{"formula": "Hg3CdS4", "sg": "P-43m", "case": "on the lattice of Hg3ZnS4", "xc": "HSE06", "calculated Eg^dir [eV]": 0.932}
{"formula": "monoclinic ScBiSe3", "sg": "P21/m", "xc": "mBEEF", "calculated Eg^dir [eV]": 1.539}